Simulation summary

compound; symmetry; system; theory; remark; result
ordered CdS0.5Se0.5; P4/mmm; neutral S vacancy defect, 32-atom supercell, elemental reference states; GGA-PBEsol; -; energy of formation 1.68 eV
TiPtSi2; Pmn21; (100) surface, 3.6 Å film; GGA-PBE; -; "average distance from each atom to its closest neighbor 2.404 Å; distance between the top and bottom atomic planes of the slab 1.904 Å; minimum interatomic distance 2.362 Å"
PtLi2H4; I4/mmm; neutral Li vacancy defect, periodic cell with 28 atoms; r²SCAN; -; "average outward displacement of the defect's nearest neighbors 0.106 Å; maximum change in position of a host atom 0.133 Å"
AlIr; -; film with its surfaces parallel to the (110) planes, roughly 11 Å in thickness, outermost Al sites occupied by Ga; GGA-PBEsol; -; computed energy band gap 0.00 eV
AuIn4; Ccce; (110) surface, 8.3 Å film; WC; -; computed energy band gap 0.00 eV
Ni4Ti4Si3Ge; P-43m; -; GGA-PBEsol; -; "calculated density 5.710 g cm⁻³; average distance from each atom to its closest neighbor 2.387 Å; a 5.535 Å; avg. distance from Si to its 4 NNs 2.387 Å; avg. distance from Ge to its 4 NNs 2.426 Å"
Ba3SnO5; I4/mcm; -; r²SCAN; -; CBM effective mass 0.46 mₑ
fcc Ru; -; (111) slab, 8.7 Å thick; GGA-PBE; -; average DOS within approximately ±0.2 eV of the Fermi level 1.632 states/eV per atom
MnAs; Pnma; (100) slab, 10.8 Å thick; GGA-PBEsol; -; "average DOS within approximately ±0.2 eV of the Fermi level 0.560 states/eV per atom; spin polarisation near the Fermi level -31.04 %; largest atomic spin magnetic moment 3.127 μ_B"
chalcopyrite MgSiN2; -; (110) slab, 6.5 Å thick; GGA-PBE; -; electron affinity χ 2.92 eV
AgZr2; I4/mmm; neutral Ag vacancy defect, periodic cell with 27 atoms; GGA-PBE; doubtful: the k-mesh, or the interpolation on it, may be too coarse; average DOS within approximately ±0.4 eV of the Fermi level 0.734 states/eV per atom
ordered TaAs0.5P0.5; Imm2; (010) slab, 6.8 Å thick; LDA; -; average DOS within approximately ±0.2 eV of the Fermi level 0.511 states/eV per atom